Calculated properties

According to HSE06, trigonal sodium lithium actinium phosphide NaLi<sub>2</sub>AcP<sub>2</sub> [P-3m1] (+1.6% [0001] uniaxial strain, lateral dimensions fixed) has a ⟨d<sub>NN</sub>⟩ of 2.738 Å, a smallest first-neighbour distance of phosphorus of 2.627 Å and a largest P–ligand distance in the first coordination shell of 3.166 Å. At the HSEsol level, trigonal Al<sub>2</sub>In<sub>4</sub>P<sub>5</sub>As [P3m1] ((0001) in-plane biaxial strain of +1.6%) shows a computed minimum direct energy gap of 1.438 eV. According to PBEsol, Ga5N4P [I-4m2] (-0.5% biaxial strain in the (001) plane) has a N(E) within ~0.2 eV of E<sub>F</sub> of 0.052 states/eV per atom, a strain-induced change in total energy of 0.425 meV/atom and a half-trace of the in-plane stress tensor (compression negative) of -1.030 GPa. According to PBEsol, monoclinic In<sub>5</sub>Br<sub>4</sub>I [C2/m] ([001]–[010] shear strain: +1.2%) has a strain-induced change in total energy of 0.144 meV/atom and a shear stress component of 0.172 GPa. According to LDA, orthorhombic Rh-Cu-Pt compound Rh<sub>2</sub>Cu<sub>3</sub>Pt<sub>3</sub> [C222] (lattice fixed to that of Rh<sub>2</sub>Ir<sub>3</sub>Pt<sub>3</sub>) has a N(E) within ~0.2 eV of E<sub>F</sub> of 1.364 states/eV per atom. At the WC level, monoclinic Pd-Pt compound PdPt<sub>4</sub> [C2/m] (+1% axial strain in the [010] direction) shows a N(E) within ~0.2 eV of E<sub>F</sub> of 1.875 states/eV per atom. According to evGW0+BSE, trigonal lanthanum bismuth aluminum oxide LaBiAl<sub>2</sub>O<sub>6</sub> [P-3m1] (lattice fixed to that of LaYAl<sub>2</sub>O<sub>6</sub>) has an optical reflectivity at a wavelength of 589 nm of 13.34 % and an index of refraction at 589 nm of 2.151. According to PBEsol, stannite CdCu<sub>2</sub>SiTe<sub>4</sub> [I-42m] ((110) in-plane biaxial strain of -2.4%) has a strain-induced change in total energy of 10.00 meV/atom and a half-trace of the in-plane stress tensor (compression negative) of -2.419 GPa. According to PBEsol, GeZrO3 [R3m] has a computed bandgap energy of 3.51 eV. According to MS2, TaMo2Si2C5 [P3m1] has a N(E) within ~0.2 eV of E<sub>F</sub> of 0.548 states/eV per atom. At the r2SCAN level, tetragonal calcium rhodium arsenide CaRhAs [P4<sub>2</sub>/mmc] shows a formation enthalpy of -0.41 eV atom⁻¹. At the HSE06@PBE level, tetragonal silver aluminum gallium telluride Ag<sub>2</sub>AlGaTe<sub>4</sub> [I-4] shows a computed bandgap energy of 1.50 eV.